Calculated properties

the reaction CH2CCHCHCHCHCC* → CH2CCHCH* + CHCHCC* on Si-terminated PtSi(011) (axes b < a < c) by optB88-vdW//rev-vdW-DF2 (remark: not checked against measurements) → reaction energy E_rxn, non-interacting separate adsorbates -0.15 eV